{"formula": "monoclinic Zn2Ag2Sc", "sg": "No. 8", "xc": "DFT (r2SCAN)", "calculated electronic band gap [eV]": 0.00}